Calculated properties

| Formula | Space group | Functional | Remark | Formation energy [eV/atom] | experiment |
|---|---|---|---|---|---|
| BeCu₂Cl₄ | I4̄2m, no. 121 | LDA | doubtful: it includes the strain energy of another functional's geometry | -1.00 | - |
| MgLaZn | P-62m | HSE06 | - | -0.29 | - |
| PtSiS₃ | C2/m, no. 12 | rVV10 | - | -0.62 | - |
| ZrAu₄Ag | C2/m, no. 12 | PBEsol | - | -0.34 | - |
| Tl₂SCl₄IBr | I4mm, no. 107 | PBEsol | - | -0.56 | - |
| orthorhombic Bi2Se3 | Pnma | BEEF-vdW | - | -0.38 | Bi2Se3 (R-3m): formation enthalpy = -33.45 kcal/mol (298 K, thermochemical measurement) |
| TaSi₄C₅ | P3m1, no. 156 | PBEsol | - | -0.10 | - |
| MgHg2Te3 | Imm2 | HSE06 | - | -0.52 | - |
| LuGeNO₂ | Imma, no. 74 | r2SCAN+D3(BJ) | doubtful: it includes the strain energy of another functional's geometry | -1.99 | - |
| Ba₂SnS₃ | C2/c, no. 15 | PBEsol | - | -1.58 | - |
| LaZn₃ | Pmmn, no. 59 | vdW-DF-C09 | doubtful: it includes the strain energy of another functional's geometry | -0.28 | - |
| RuPdP | P4/nmm | mBEEF | doubtful: it includes the strain energy of another functional's geometry | -0.46 | - |